First-principles data

With MACE-MPA-0 (machine-learned potential), we obtain for LaY3Bi2AsTe in C2/m, monoclinic a shear modulus (Hill average) of 33.05 GPa, a Young's modulus (Hill average) of 82.84 GPa, a highest zone-centre vibration of the computed cell of 173.8 cm⁻¹, an energy of mixing from La4Bi2AsTe and Y4Bi2AsTe in the P2/m structure of 22.50 meV/atom, a Poisson's ratio (Hill average) of 0.253 and a longitudinal speed of sound in a polycrystal of 3.789 km/s. With r2SCAN, we obtain for Ca4FeNi2C5 in C2/m, monoclinic (remark: not the ground state; doubtful) a shear modulus (Hill average) of 33.51 GPa, a Young's modulus (Hill average) of 88.09 GPa, a Poisson's ratio (Hill average) of 0.315, a longitudinal speed of sound in a polycrystal of 6.028 km/s, a transverse speed of sound in a polycrystal of 3.135 km/s and an elastic Debye temperature of 414.7 K. Calculations on Na2Li4W3O12 in P-1, triclinic with PBEsol yield a shear modulus (Hill average) of 10.55 GPa, a Young's modulus (Hill average) of 28.75 GPa, a highest zone-centre vibration of the computed cell of 942.6 cm⁻¹, an energy of mixing from Li2WO4 and Na2WO4 in the R-3 structure of 10.75 meV/atom, a Poisson's ratio (Hill average) of 0.363 and a longitudinal speed of sound in a polycrystal of 3.384 km/s. Calculations on LaZn2GeN in Cmcm, orthorhombic with PET-OMAD-S (machine-learned potential) yield a shear modulus (Hill average) of 37.58 GPa, a Young's modulus (Hill average) of 99.23 GPa, a Poisson's ratio (Hill average) of 0.320, a longitudinal speed of sound in a polycrystal of 4.458 km/s, a transverse speed of sound in a polycrystal of 2.292 km/s and an elastic Debye temperature of 299.9 K. Calculations on MgZnIn in P-6m2, hexagonal with PET-OMat-S (machine-learned potential) yield a shear modulus (Hill average) of 8.35 GPa, a Young's modulus (Hill average) of 23.74 GPa, an elastic constant C11 of 71.61 GPa, an elastic constant C12 of 62.51 GPa, an elastic constant C13 of 33.23 GPa and an elastic constant C33 of 62.90 GPa. Calculations on stannite-type silver zinc tin sulfide with MACE-MPA-0+D3(BJ) (machine-learned potential) yield a shear modulus (Hill average) of 14.15 GPa, a Young's modulus (Hill average) of 39.39 GPa, an elastic constant C11 of 64.65 GPa, an elastic constant C12 of 55.67 GPa, an elastic constant C13 of 56.73 GPa and an elastic constant C33 of 84.91 GPa. Calculations on CuHg2BS4 in I-4, tetragonal with PBEsol yield a shear modulus (Hill average) of 29.68 GPa, a Young's modulus (Hill average) of 79.70 GPa, an elastic constant C11 of 115.5 GPa, an elastic constant C12 of 73.76 GPa and an elastic constant C13 of 71.11 GPa. With HSE06, we obtain for Sr2CuAsO in P21/m, monoclinic a shear modulus (Hill average) of 38.44 GPa, a Young's modulus (Hill average) of 95.28 GPa, a Poisson's ratio (Hill average) of 0.239, a longitudinal speed of sound in a polycrystal of 4.674 km/s, a transverse speed of sound in a polycrystal of 2.736 km/s and an elastic Debye temperature of 325.7 K. Calculations on Sc3BiSeS5 in P21/m with PET-OMat-S (machine-learned potential) yield a shear modulus (Hill average) of 32.62 GPa, a Young's modulus (Hill average) of 84.26 GPa, a highest zone-centre vibration of the computed cell of 336.5 cm⁻¹, an energy of mixing from Sc3BiS6 and Sc3BiSe6 in the P21/m structure of -1.511 meV/atom, a Poisson's ratio (Hill average) of 0.291 and a longitudinal speed of sound in a polycrystal of 4.981 km/s. Calculations on Mg4Ce2PtCu in Amm2, orthorhombic with PET-OMat-S (machine-learned potential) yield a shear modulus (Hill average) of 28.51 GPa, a Young's modulus (Hill average) of 74.38 GPa, a highest zone-centre vibration of the computed cell of 257.7 cm⁻¹, a Poisson's ratio (Hill average) of 0.304, a longitudinal speed of sound in a polycrystal of 4.165 km/s and a transverse speed of sound in a polycrystal of 2.208 km/s. Calculations on Zr3In4 in P4/mbm, tetragonal with PET-MAD-S 1.6 (machine-learned potential) yield a shear modulus (Hill average) of 45.60 GPa, a Young's modulus (Hill average) of 115.5 GPa, an elastic constant C11 of 168.8 GPa, an elastic constant C12 of 34.59 GPa, an elastic constant C13 of 50.09 GPa and an elastic constant C33 of 135.6 GPa. Calculations on VMo4Sn in Cmmm with MACE-MPA-0 (machine-learned potential) yield a shear modulus (Hill average) of 56.37 GPa, a Young's modulus (Hill average) of 154.5 GPa, a highest zone-centre vibration of the computed cell of 237.3 cm⁻¹, an energy of mixing from Mo5Sn and V5Sn in the Cmmm structure of -37.97 meV/atom, a Poisson's ratio (Hill average) of 0.370 and a longitudinal speed of sound in a polycrystal of 5.375 km/s. With PET-OMat-S (machine-learned potential), we obtain for Hg3Zn3S4Te2 in Cm, monoclinic a shear modulus (Hill average) of 18.74 GPa, a Young's modulus (Hill average) of 49.78 GPa, a highest zone-centre vibration of the computed cell of 284.1 cm⁻¹, a Poisson's ratio (Hill average) of 0.328, a longitudinal speed of sound in a polycrystal of 3.450 km/s and a transverse speed of sound in a polycrystal of 1.744 km/s. With MACE-MPA-0 (machine-learned potential), we obtain for SnSi4Ge4C in Cm, monoclinic a shear modulus (Hill average) of 30.51 GPa, a Young's modulus (Hill average) of 79.74 GPa, a highest zone-centre vibration of the computed cell of 544.1 cm⁻¹, an energy of mixing from SnSi8C and SnGe8C in the Cm structure of -10.06 meV/atom, a Poisson's ratio (Hill average) of 0.307 and a Vickers hardness (empirical estimate) of 4.607 GPa. With PET-OMat-S (machine-learned potential), we obtain for Ba8Rh2AsP in P-1, triclinic a shear modulus (Hill average) of 10.47 GPa, a Young's modulus (Hill average) of 24.82 GPa, a highest zone-centre vibration of the computed cell of 199.2 cm⁻¹, an energy of mixing from Ba4RhP and Ba4RhAs in the C2/m structure of 0.298 meV/atom, a Poisson's ratio (Hill average) of 0.185 and a longitudinal speed of sound in a polycrystal of 2.592 km/s. Calculations on Cu3Ag2Al4 in Imm2 with PET-OMat-S (machine-learned potential) yield a shear modulus (Hill average) of 28.42 GPa, a Young's modulus (Hill average) of 78.06 GPa, a highest zone-centre vibration of the computed cell of 289.9 cm⁻¹, an energy of mixing from Cu5Al4 and Ag5Al4 in the I4/mmm structure of 42.21 meV/atom, a Poisson's ratio (Hill average) of 0.373 and a longitudinal speed of sound in a polycrystal of 4.673 km/s. With SevenNet-l3i5 (machine-learned potential), we obtain for AgZnPS4 in I-4 a shear modulus (Hill average) of 12.57 GPa, a Young's modulus (Hill average) of 33.82 GPa, an elastic constant C11 of 49.70 GPa, an elastic constant C12 of 23.82 GPa, an elastic constant C13 of 33.29 GPa and an elastic constant C33 of 49.27 GPa. Calculations on FrLi2P in Pmmn, orthorhombic with PBEsol yield a shear modulus (Hill average) of 12.70 GPa, a Young's modulus (Hill average) of 31.90 GPa, a highest zone-centre vibration of the computed cell of 465.2 cm⁻¹, a Poisson's ratio (Hill average) of 0.256, a longitudinal speed of sound in a polycrystal of 2.939 km/s and a transverse speed of sound in a polycrystal of 1.683 km/s. Calculations on In7N2P3As2 in Cm, monoclinic with PBEsol yield a shear modulus (Hill average) of 32.01 GPa, a Young's modulus (Hill average) of 83.95 GPa, a Poisson's ratio (Hill average) of 0.311 and a Vickers hardness (empirical estimate) of 4.834 GPa. Calculations on MgCd2ZnTe3S in Cm, monoclinic with PET-OMAD-S (machine-learned potential) yield a shear modulus (Hill average) of 14.96 GPa, a Young's modulus (Hill average) of 40.30 GPa, a highest zone-centre vibration of the computed cell of 310.6 cm⁻¹, an energy of mixing from MgCd2ZnTe4 and MgCd2ZnS4 in the P-42m structure of 26.94 meV/atom, a Poisson's ratio (Hill average) of 0.347 and a longitudinal speed of sound in a polycrystal of 3.540 km/s. Calculations on VTeI in P21/m, monoclinic with PET-OMat-S+D3(BJ) (machine-learned potential) yield a shear modulus (Hill average) of 21.83 GPa, a Young's modulus (Hill average) of 53.85 GPa and a Poisson's ratio (Hill average) of 0.233. With MACE-MPA-0 (machine-learned potential), we obtain for Y4AlSe2 in Cmcm, orthorhombic a shear modulus (Hill average) of 28.02 GPa, a Young's modulus (Hill average) of 74.15 GPa, a Poisson's ratio (Hill average) of 0.323, a longitudinal speed of sound in a polycrystal of 4.705 km/s, a transverse speed of sound in a polycrystal of 2.404 km/s and an elastic Debye temperature of 269.1 K. Calculations on RhNiAl2 in Fm-3m with PET-OMat-S (machine-learned potential) yield a shear modulus (Hill average) of 38.49 GPa, a Young's modulus (Hill average) of 107.4 GPa, an elastic constant C11 of 177.8 GPa, an elastic constant C12 of 167.0 GPa, an elastic constant C44 of 103.7 GPa and a Poisson's ratio (Hill average) of 0.395. With MEAM (force field), we obtain for MnNi2 in I41/amd, tetragonal a shear modulus (Hill average) of 65.87 GPa, a Young's modulus (Hill average) of 175.0 GPa, an elastic constant C11 of 230.4 GPa, an elastic constant C12 of 141.2 GPa, an elastic constant C13 of 139.5 GPa and an elastic constant C33 of 229.0 GPa. Calculations on Sc2Bi2Sb2Te9 in Cm, monoclinic with MACE-MPA-0+D3(BJ) (machine-learned potential) yield a shear modulus (Hill average) of 18.53 GPa, a Young's modulus (Hill average) of 46.14 GPa and a Poisson's ratio (Hill average) of 0.245. With HSE06, we obtain for CsRbAg6Te2S2 in Cm, monoclinic a shear modulus (Hill average) of 4.68 GPa, a Young's modulus (Hill average) of 12.02 GPa, an energy of mixing from CsRbAg6Te4 and CsRbAg6S4 in the C2/m structure of 6.989 meV/atom, a Poisson's ratio (Hill average) of 0.283, a longitudinal speed of sound in a polycrystal of 1.849 km/s and a transverse speed of sound in a polycrystal of 1.017 km/s. Calculations on In5GaAs2Sb4 in C2 with PBEsol yield a shear modulus (Hill average) of 23.27 GPa, a Young's modulus (Hill average) of 60.03 GPa, a Poisson's ratio (Hill average) of 0.290, a Vickers hardness (empirical estimate) of 3.514 GPa, a longitudinal speed of sound in a polycrystal of 3.726 km/s and a transverse speed of sound in a polycrystal of 2.028 km/s. Calculations on Ta3Ag2 in Fmmm with SevenNet-l3i5 (machine-learned potential) yield a shear modulus (Hill average) of 39.43 GPa, a Young's modulus (Hill average) of 107.8 GPa, an elastic constant C11 of 171.3 GPa, an elastic constant C12 of 138.0 GPa, an elastic constant C13 of 116.9 GPa and an elastic constant C33 of 146.0 GPa. Calculations on Ga4BP4Sb in R3m, rhombohedral with MACE-MPA-0 (machine-learned potential) yield a shear modulus (Hill average) of 29.66 GPa, a Young's modulus (Hill average) of 78.59 GPa, an elastic constant C11 of 103.8 GPa, an elastic constant C12 of 47.42 GPa, an elastic constant C13 of 58.52 GPa and an elastic constant C33 of 151.7 GPa. Calculations on Ga4SeS3Te2 in Cm with PBEsol yield a shear modulus (Hill average) of 18.99 GPa, a Young's modulus (Hill average) of 46.13 GPa, a highest zone-centre vibration of the computed cell of 363.2 cm⁻¹, an energy of mixing from Ga2Se2Te and Ga2S2Te in the I41md structure of 0.342 meV/atom, a Poisson's ratio (Hill average) of 0.214 and a longitudinal speed of sound in a polycrystal of 3.387 km/s. Calculations on IrPd5 in Amm2, orthorhombic with PET-OMat-S (machine-learned potential) yield a shear modulus (Hill average) of 51.20 GPa, a Young's modulus (Hill average) of 140.5 GPa, a highest zone-centre vibration of the computed cell of 209.6 cm⁻¹, a Poisson's ratio (Hill average) of 0.372, a longitudinal speed of sound in a polycrystal of 4.364 km/s and a transverse speed of sound in a polycrystal of 1.968 km/s. With PET-OMat-S (machine-learned potential), we obtain for YNp3Sb4 in Pm-3m a shear modulus (Hill average) of 26.24 GPa, a Young's modulus (Hill average) of 67.99 GPa, a highest zone-centre vibration of the computed cell of 155.4 cm⁻¹, an energy of mixing from NpSb and YSb in the Fm-3m structure of 6.481 meV/atom and a Poisson's ratio (Hill average) of 0.296.